Simulation summary

Calculations on Zr3Mg5 [Cmmm] with r2SCAN yield a net moment of 0.0 μB per atom.
With r2SCAN, we obtain for VTi4N [Cmc21] a net moment of 0.2 μB per atom.
Calculations on Ir2Ni8Ge [C2/m] with r2SCAN yield a net moment of 0.4 μB per atom.
With r2SCAN+rVV10, we obtain for VSe2 [P-6m2] a net moment of 0.0 μB per atom.